Computed values

the reaction CH3CH2NHCH3* → CH3NHCH2CH2* + H* on Ni/Si-terminated NiSi(111) by r²SCAN+rVV10//rev-vdW-DF2 (remark: not checked against measurements) -> reaction energy relative to isolated adsorbed species, without coadsorbate interactions -0.64 eV
zinc-blende GaSb [F-43m] by GGA-PBEsol (remark: the host's gap nearly or wholly closes in this functional) -> diagonal element of the isotropic on-site force-constant matrix of Ga 7.7 eV/Å²
clean TiN(100), reaction WCl5 → WCl4* + Cl*, simulation cell cross-section 1.16 nm² by r²SCAN+rVV10 -> dTS(W–Cl) of the bond cleaved in the reaction 3.32 Å, minimum possible magnitude of the transition state's imaginary frequency 62 1/cm, zero-point energy correction to the transition-state energy relative to the separated reactants 0.04 eV
gas-phase dissociation AsHEt⁺ → AsH⁺ + C2H5 by ωB97M-V//ωB97X-D3(BJ) (remark: not checked against measurements) -> dissociation energy D_0 3.96 eV
α-PbO2-like TiO2 with 2 Ti → Nd and 1 O vacancy per 8-formula-unit cell, lowest-energy configuration found, zero stress by HSE06 on r²SCAN+rVV10 geometries (remark: the same calculation in r2SCAN+rVV10 missed its lab check; the rutile cell is partly reconstructed; the α-PbO2-type cell is probably only metastable; the α-PbO2-type cell is partly reconstructed; these methods wrongly put other TiO2 phases below rutile; the α-PbO2-type cell's phonons weren't tested) -> energy difference ΔE relative to the rutile structure -120.6 meV per formula unit
a-InGaZnO4 at a low density of 5.24 g/cm³, In atom (bonded to 5 O; 3.37 Å from the defect) at interstitial H (charge -1; as a hydroxyl; nearest metals Zn at 2.4 Å, In at 2.6 Å, In at 3.0 Å, Ga at 3.2 Å and Ga at 3.2 Å) by LAK on r²SCAN geometries (remark: such values missed their lab check, which had only other elements; a learned potential made the glass; metals trap two of the electrons, and in HSE06 such forms are almost never as stable as charge +1; includes a lasting rearrangement of the glass) -> QCC C_Q for In-115 236 MHz
a-SiO2 (4.1 OH/nm²), C atom (in C4H10Al; bonded to 2 H, C and Al; one of 2 alike) of reacted AlEt3 (split into C4H10Al (on O) and C2H5 (on Si)), at a coverage of 0.69/nm² by PBEsol ΔSCF on r²SCAN+rVV10 geometries (remark: not checked against measurements; one small patch, and a learned potential made the glass; the surface is metastable, as it has a lower form; other products may be lower) -> ΔEB(C 1s) with C bonded to 2 H, C and Al in gas-phase AlEt3 as zero -0.12 eV
wurtzite AlN with 25% In on the cation sublattice, the In atoms filling neighboring basal planes in turn, fully relaxed Al36In12N48 supercell by r²SCAN+rVV10 -> longitudinal wave velocity along the c axis at constant electric displacement 9.30 km/s
Si [Fd-3m, #227], Te_Si at a Lomer edge dislocation, Burgers vector 1/2⟨110⟩, line along ⟨110⟩, glide plane (001), core structure: 5/7 ring, one defect per 15.4 Å of line by r²SCAN (remark: this method missed its lab check; the crystal between the cell's cores is strongly sheared) -> dislocation binding energy for a Fermi level 0.21 eV above the valence band maximum, positive if attractive 0.89 eV, dislocation binding energy for a Fermi level 0.54 eV above the valence band maximum, positive if attractive 1.28 eV
clean Ru(0001), reaction RuCp2 → C10H9Ru* + H* (by C-H scission; RuCp2 = bis(cyclopentadienyl)ruthenium) at a full inhibitor layer of bis(dimethylamino)dimethylsilane (bound by SiMe2(NMe2)2 → SiC6H17N2* + ½ H2; 1.9 per nm²), simulation cell cross-section 1.57 nm² by rev-vdW-DF2//r²SCAN+rVV10 (remark: not checked against measurements; the inhibitors move aside, over an unknown barrier) -> reaction energy with the products still adsorbed, referenced to the separated reactants 0.26 eV
VSi2 [P6222, #180], (10-13) facet, outer planes as cut: V/Si2/Si/V2 at depths of 0.0/0.3/0.6/0.9 Å by optB88-vdW//rev-vdW-DF2 (remark: not checked against measurements) -> E_surf (at mid-range chemical potentials) 2.43 J/m2
bare TiN(100) versus amorphous SiO2 with 4.1 OH per nm², initial uptake of MoOCl4 after the inhibitor bis(dimethylamino)dimethylsilane (100 Pa; a layer with a one-molecule gap in each cell wherever it stays), precursor at 10 Pa by transition-state theory on rev-vdW-DF2//r²SCAN+rVV10 (no better than guessing on published processes) (remark: this method missed its lab check on sticking probabilities; first steps on ideal surfaces, not a film's selectivity; one patch of a glass that a learned potential made; the slab has a lower form; this approach missed its lab check on selectivity) -> log10 of the uptake rate on TiN(100) over that on SiO2 at 250 °C 7.3
amorphous In-Ga-Zn-O (In:Ga:Zn = 2:1:2), Ga atom (bonded to 5 O at 1.91 to 2.09 Å), defect-free, melt-quenched sample 1 by r²SCAN with semicore states (remark: such values missed their lab check; a learned potential made the glass) -> ⁷¹Ga quadrupole coupling constant (C_Q) -17.0 MHz
dication [HfCl2(H2O)5]²⁺ in water, distorted pentagonal bipyramidal, singlet by B3LYP-D4/C-PCM with no outer waters -> r(O–H) for the most positive H 0.973 Å, vibrational zero-point energy 332.0 kJ mol⁻¹, coordination number of hafnium 7
anatase TiO2 co-doped with 1 Ga and 1 P on Ti sites per 8 formula units, energetically preferred among sampled configurations, mechanically free, P1 structure, axes a ≤ b of the anatase parent cell by r²SCAN+rVV10 (remark: not checked against measurements) -> lattice parameter a 3.661 Å, lattice constant b 3.793 Å, lattice parameter c 9.992 Å, V per formula unit 34.68 Å³, maximum deviation of the cell angles from 90° 0.5 deg
the aqueous equilibrium [Cu(H2O)6]²⁺ + HPO4²⁻ ⇌ [Cu(HPO4)(H2O)4] + 2 H2O, ligand, in any protonation state: phosphate by PBE0-D3(BJ)/SMD//B3LYP-D4 with 12 explicit outer waters (remark: the same calculation in ωB97M-V/SMD missed its lab check; the method's mean absolute error on like measurements is 2.2 log units) -> base-10 logarithm of the binding constant K at 25 °C 9.2
clean Pt(111), tricarbonyl(trimethylenemethane)ruthenium adsorbed on a full inhibitor layer of butanethiol (bound by BuSH → C4H9S* + ½ H2; 5.4 per nm²), 1.67 nm² slab cell, gas phase at 10 Pa by transition-state theory on rev-vdW-DF2//r²SCAN+rVV10 (remark: not checked against measurements; with estimated vibrations) -> log10 θ_mol,eq (fractional, non-reactive) at 250 °C -11.3
cleavage of hydrogen from surface-bound SiHBr2, with SiBr2 and H both staying adsorbed, on C54-TiSi2(111) terminated by silicon by harmonic transition-state theory on RPBE//rev-vdW-DF2 -> log₁₀ of the forward rate constant kf (s⁻¹) at 200 °C 11.3, log₁₀ of the forward rate constant kf (s⁻¹) at 300 °C 11.5, log₁₀ of the forward rate constant kf (s⁻¹) at 400 °C 11.7, 300 °C reverse rate constant per site at unit coverages, log10(k/s⁻¹) 10.9
amorphous HfO2 with 6.7 OH per nm², reaction [C2H5S]* + HfCl4 → Cl* + [C2H5S]HfCl3 at a full inhibitor layer of ethanethiol (bound by EtSH + OH* → C2H5S* + H2O; 3.3 per nm²), less one molecule per cell,, 1.19 nm² cell by rev-vdW-DF2//r²SCAN+rVV10 (remark: not checked against measurements; from a constrained structure, not a true saddle; one patch of a glass that a learned potential made; the true top may be higher) -> apparent activation energy relative to the separated reactants -0.75 eV, activation energy from the adsorbed state 0.92 eV
HfZrO4 [Pc], Rh on Hf's site, polar orthorhombic phase, Hf and Zr in alternate (001) planes, charge -3 by r²SCAN -> q_Bader(Hf) for one atom 3.7 Å from the defect center 2.64 e, q_Bader(Zr) for one atom 4.1 Å from the defect center 2.64 e, q_Bader(Zr) for one atom 4.4 Å from the defect center 2.63 e
bare Cu(111), full inhibitor layer of phenylphosphonic acid (bound by PhPO3H2 → PC6H6O3* + ½ H2), 1.48 nm² cell, 4.7 molecules per nm² by r²SCAN+rVV10 (remark: this method missed its lab check on layers' densities and losses) -> mean reaction energy, ΔE_rxn, per molecule -1.82 eV, energy change on re-adsorption of the most loosely bound inhibitor molecule -1.71 eV
cleavage of the SiF–H bond in gas-phase SiHF by PBE0-D3(BJ)//ωB97X-D3(BJ) (remark: not checked against measurements) -> ΔE_diss(0 K) 2.98 eV
anatase polymorph of TiO2 doped substitutionally with 1 In (for Ti) and interstitially with 1 H per 8 formula units, stress-free Cm phase, most stable arrangement tested, ideal anatase frame with a ≤ b by DFT-LDA (remark: the same calculation in PBEsol on the r2SCAN+rVV10 structure missed its lab check) -> ε∞,aa 6.62, high-frequency dielectric constant along b 5.92, high-frequency dielectric constant along c 5.82
amorphous oxide of In and Zn in the atomic ratio 5:1, O vacancy (charge +2) by r²SCAN (remark: not checked against measurements; a learned potential made the glass; without the cell's charged background, about 0.2 eV higher per unit of positive charge; with the core hole its sign may differ; some sites aren't minima in HSE06; some sites include a lasting rearrangement of the glass) -> O 1s core-level shift ΔEB in the initial-state approximation, averaged over all O within 4 Å of the defect and referenced to those atoms without the defect (mean value for 8 sites) 0.18 eV, initial-state O 1s binding energy shift (averaged over O atoms within 4 Å of the defect, relative to the same atoms in the defect-free structure, minimum of 8 sites) -0.01 eV, initial-state chemical shift of the O 1s binding energy (average for neighbouring O atoms up to 4 Å from the defect, relative to their own defect-free values, upper end of the range over 8 sites) 0.34 eV